Q: What does SG4 give for UBC(100) (Cmcm) (7.2 Å film)?
A: The density of states within about 0.2 eV of the Fermi energy is 1.439 states/eV per atom.

Task: estimate the PET-OMat-S (machine-learned potential) result for MnRhCoZn (F4̄3m).
Answer: lowest zone-center optical phonon frequency (negative if imaginary) 173.7 cm⁻¹

Task: estimate the r2SCAN result for LiBiS (P2₁/m).
Answer: cell length a 4.635 Å, unit-cell parameter b 4.543 Å, unit cell dimension c 7.089 Å, calculated density 5.517 g/cm^3, mean NN distance 2.509 Å and avg. distance from S to its 5 NNs 2.513 Å

Q: What does PBEsol give for a Be-for-Al substitution (Be_Al) in MoSi2-type Cr₂Al (11.1% Be)?
A: The density of states within about 0.4 eV of the Fermi energy is 0.778 states/eV per atom.